{"formula": "BiO8SbV2", "sg": "I-4", "xc": "r2SCAN+rVV10", "remark": "doubtful: the cell and its end members may not have kept one structure", "ΔE_mix vs. I41/a BiVO4 and I41/a SbVO4 [meV/atom]": 2.524}